Simulation summary

| compound | space group | system | method | remark | result |
|---|---|---|---|---|---|
| bare Mo(110) surface | - | band of the bend of CH bonded to two C and Mo (mixed with the bend of CH bonded to two C and two Mo; the 3rd highest in wavenumber of 6 such; 2 modes per cell) at the reacting site after the step aniline → NHPh* + H* (aniline dissociates at a bond to H), slab model with a cell area of 1.1 nm² | rev-vdW-DF2 | such values missed their lab check in r2SCAN+rVV10; the product may have lower forms | intensity-weighted ⟨ν̃_harm⟩ 1060 1/cm |
| 3C-SiC | - | Al dopant on a Si site next to interstitial H, 3C polytype, charge 0, Cs symmetry, local vibrational mode: the 2nd highest of 3, a bend or wag of H across its bond to C | PBEsol at r2SCAN's lattice | - | harmonic wavenumber ν̃ 1436 1/cm |
| hydroxylated β-Ga2O3(010), with 5.8 terminal OH and 5.8 bridging OH per nm² | - | band of the antisymmetric Ga-O stretch of OH bonded to two Ga (mixed with the Ga-O stretch of OH bonded to Ga; 8 modes per cell), 1.4 nm² cell | r2SCAN+rVV10 | such values missed their lab check in r2SCAN+rVV10; noisy force constants; less sure, as it couples to atoms that were held | intensity-weighted ⟨ν̃_harm⟩ 591 1/cm; harmonic wavenumber with deuterium substituted for hydrogen 569 1/cm |
| GaN | - | As dopant on a N site next to a B dopant on a Ga site, charge +2, C1 symmetry, local vibrational mode: the 2nd highest of 8 | r²SCAN | - | harmonic wavenumber ν̃ 896 1/cm; harmonic LVM frequency for ¹⁰B instead of ¹¹B at the defect B site 926 1/cm; harmonic frequency ω with nitrogen-15 substituted for one nitrogen-14 atom at a distance of 1.55 Å from the defect's boron 892 1/cm |
| rutile SnO2 | No. 136 | F dopant on an O site next to a N dopant on an O site, charge 0, C2v symmetry, local vibrational mode: the 2nd highest of 3 | PBEsol at r2SCAN's lattice | its lab check passed, but had no case like this; may lie within the host's longitudinal optical band | harmonic wavenumber ν̃ 770 1/cm |
| SiO2(101) (α-cristobalite, 4.9 single silanols/nm²) | - | band of the rock of SiH3 bonded to O (2 modes per cell) at the reacting site after the step O-H* + SiH3(NiPr2) → O-SiH3* + HNiPr2, slab model with a cell area of 1.6 nm² | rev-vdW-DF2 | such values missed their lab check in r2SCAN+rVV10; another conformer than in r2SCAN+rVV10; the product may have lower forms; less sure, as it couples to atoms that were held | intensity-weighted ⟨ν̃_harm⟩ 718 1/cm |
| GaAs | - | Si dopant on a Ga site next to the Ga vacancy, charge -2, Cs symmetry, local vibrational mode: the 3rd highest of 3 | RPBE at r2SCAN's lattice | - | harmonic mode frequency ω (64-site supercell, Brillouin zone sampled at one point) 350 1/cm |
| HfSiO4 | I41/amd | B on Si's site next to Y on Hf's site, charge 0, Cs symmetry, local vibrational mode: the 2nd highest of 3 | PBEsol at r2SCAN's lattice | its lab check passed, but had no case like this; may lie within the host's longitudinal optical band | harmonic wavenumber ν̃ 1146 1/cm |
| β-Si3N4(0001) surface terminated with 6.0 NH2 and 6.0 NH per nm² | - | band of the twist of NH2 bonded to Hf and Si (mixed with the rock of NH2 bonded to Hf and Si; the lower in wavenumber of 2 such; one mode per cell) at the reacting site before the step N-HfCl2(NH2)* + NH3 → N-HfCl(NH2)2* + HCl (earlier: HfCl4 binds at N-H and loses Cl as HCl, then NH3 replaces the grafted group's Cl with NH2, releasing HCl), slab model with a cell area of 1.5 nm² | GGA-PBEsol | such values missed their lab check in r2SCAN+rVV10 | band position (harmonic approximation) 924 1/cm |
| H-terminated Si(110) (apart from the reaction site) | - | band of the Si-H stretch of SiH bonded to three Si (3 modes per cell) beside the reacting site before the step SiHCl3(g) → SiCl3* + H* (at two bonded surface atoms (bare Si and bare Si)), slab model with a cell area of 1.3 nm² | rev-vdW-DF2 | - | intensity-weighted ⟨ν̃_harm⟩ 2061 1/cm |
| C | No. 227 | substitutional As dopant next to a C self-interstitial, charge -1, Cs symmetry, further mode above the host's phonon bands: the highest of 3 calculated, largest on a C with 4 C as neighbours | r²SCAN | the defect has a further local mode, which wasn't calculated | harmonic wavenumber ν̃ 2372 1/cm |
| bare Au(111) surface | - | band of the skeletal bend at N bonded to two Au and two C (mixed with the antisymmetric Au-N stretch of N bonded to two Au and two C; the lower in wavenumber of 2 such; one mode per cell) at the reacting site after the step SiMe3(NMe2) → SiMe3* + NMe2*, slab model with a cell area of 1.2 nm² | r2SCAN+rVV10 | such values missed their lab check in r2SCAN+rVV10; the real surface's full reconstruction is left out; the product may have lower forms | band position (harmonic approximation) 378 1/cm; harmonic wavenumber with deuterium substituted for hydrogen 332 1/cm |
| bare MgO(100) surface with no adsorbates | - | band of the antisymmetric N-C stretch of CH3 bonded to N (one mode per cell) at the reacting site after the step SiMe3(NMe2) → SiMe3* + NMe2*, slab model with a cell area of 1.4 nm² | HSE06-D3(BJ) | such values missed their lab check in r2SCAN+rVV10; the product may have lower forms | band position (harmonic approximation) 1193 1/cm |
| bare Rh(111) surface | - | band of the C-H stretch of CH3 bonded to N (the higher in wavenumber of 2 such; 2 modes per cell) at the reacting site after the step SiMe3(NMe2) → SiMe3* + NMe2*, slab model with a cell area of 1.0 nm² | r2SCAN+rVV10 | such values missed their lab check in r2SCAN+rVV10; the product may have lower forms | intensity-weighted ⟨ν̃_harm⟩ 2992 1/cm; anharmonic wavenumber estimated from a Morse potential 2830 1/cm; harmonic wavenumber with deuterium substituted for hydrogen 2191 1/cm |
| 2H-WSe2 | - | N dopant on a Se site next to a P dopant on a Se site, 2H polytype, at the measured lattice, charge 0, C1 symmetry, local vibrational mode: the 3rd highest of 7 | RPBE | - | harmonic wavenumber ν̃ 550 1/cm |
| bare Ru(0001) | - | band of the skeletal bend at N bonded to two C and two Ru (mixed with the Ru-C stretch of CH2 bonded to N and Ru; one mode per cell) at the reacting site after the step NMe2* → MeN=CH2* + H* (earlier: NMe2 is adsorbed alone), 1.0 nm² cell | rev-vdW-DF2 | such values missed their lab check in r2SCAN+rVV10; the product may have lower forms | band position (harmonic approximation) 568 1/cm |
| wurtzite BeO | P63mc | B on Be's site next to B on Be's site, charge -2, C1 symmetry, local vibrational mode: the highest of 2, shared by the defect's B and B | r²SCAN | its lab check passed, but had no case like this | harmonic wavenumber ν̃ 1429 1/cm; harmonic LVM frequency with the defect's B pair as ¹⁰B–¹⁰B instead of ¹¹B–¹¹B 1491 1/cm; harmonic LVM frequency with one ¹⁶O located 1.39 Å from the defect B replaced by ¹⁸O 1424 1/cm |
| bare W(110) surface | - | band of the symmetric C-H stretch of CH3 bonded to C (one mode per cell) at the reacting site after the step EtSH → SEt* + H* (EtSH dissociates at a bond to H), slab model with a cell area of 1.1 nm² | GGA-PBEsol | such values missed their lab check in r2SCAN+rVV10; the product may have lower forms | band position (harmonic approximation) 2944 1/cm |
| zincblende ZnS | - | P dopant on a S site, charge -1, Td symmetry, local vibrational mode: the highest of 2, 3-fold degenerate | RPBE at r2SCAN's lattice | - | harmonic mode frequency ω (64-site supercell, Brillouin zone sampled at one point) 395 1/cm |
| monoclinic ZrO2 | - | Si dopant on a Zr site next to a Si dopant on a Zr site, charge +1, C1 symmetry, local vibrational mode: the 3rd highest of 3, mainly a stretch of O-Si | RPBE at r2SCAN's lattice | its lab check passed, but had no case like this | harmonic mode frequency ω (72-site supercell, Brillouin zone sampled at one point) 837 1/cm |
| alpha-Al2O3 | R-3c | C on Al's site next to Cl on O's site, charge +1, C1 symmetry, local vibrational mode: the highest of 3, mainly a stretch of O-C | PBEsol at r2SCAN's lattice | its lab check passed, but had no case like this | harmonic wavenumber ν̃ 1154 1/cm |
| alpha-quartz GeO2 | P3121 | Al on Ge's site next to interstitial H, charge 0, C1 symmetry, local vibrational mode: the 2nd highest of 6, a bend or wag of H across its bond to O | r²SCAN | - | harmonic wavenumber ν̃ 1190 1/cm; harmonic LVM frequency with one ¹⁶O located 0.98 Å from the defect H replaced by ¹⁸O 1184 1/cm |
| bare Ir(111) surface | - | band of the bend of IrH bonded to 9 Ir (2 modes per cell) at the reacting site before the step Cl* + H* → HCl (earlier: HCl dissociates at a bond to H), slab model with a cell area of 1.0 nm² | rev-vdW-DF2 | such values missed their lab check in r2SCAN+rVV10 | intensity-weighted ⟨ν̃_harm⟩ 426 1/cm |
| Si0.5Ge0.5(100), with OH on each dimer's Si and H on its Ge, on alternate sides of the row | - | loss peak (mostly the Ge-H stretch of GeH bonded to three Si) in the infrared difference spectrum (after less before, reacting groups only, field normal to the surface, 20 cm-1 line width) of the step O-H* + HfCl4 → O-HfCl3* + HCl, slab model with a cell area of 1.2 nm² | r2SCAN+rVV10 | one random arrangement of the alloy; the product may have lower forms | band position (harmonic approximation) 2040 1/cm |